r2SCAN predicts that the (111) surface of LiPd7 (Fm-3m) (remark: on the LiPd3 side of (111), next to Pd) has a r2SCAN H2S* dissociation barrier of 0.02 eV, a r2SCAN energy of H2S fragments coadsorbed on neighboring sites of -1.91 eV and an ETS(H2S dissociation, r²SCAN) of -0.795 eV.